First-principles data

Task: estimate the DFT (LDA) result for the Pb(Al) defect (site 1 of 2) in ordered Ga0.4Al0.6N [I-4m2, #119] (1-in-15 replacement).
Answer: total spin moment ms of the cell 0.926 Bohr magnetons and max. atomic spin moment ms 0.281 Bohr magnetons

Task: estimate the DFT (r2SCAN) result for the Ti(V) defect (site 2 of 2) in Sc3VO6 [R-3, #148] (1-in-4 replacement).
Answer: total spin moment ms of the cell 7 Bohr magnetons and max. atomic spin moment ms 2.136 Bohr magnetons

Q: What does rMS-RPBEl give for the S(Cd)⁰ defect (next to 1 S and 3 Se) in Cd5ZnS2Se4 [P31m, #157] (calculated in a cell of 36 atoms)?
A: The total spin moment ms of the cell is 1.998 Bohr magnetons and the max. atomic spin moment ms is 0.567 Bohr magnetons.

Task: estimate the optB88-vdW result for the Ga(Zn) defect in Cs2ZnPo2 [C2/c, #15] (1-in-6 replacement) (remark: doubtful: the moment doesn't fit the electron count, so bands are partly filled on this k-mesh).
Answer: total spin moment ms of the cell 0.803 Bohr magnetons and max. atomic spin moment ms 0.142 Bohr magnetons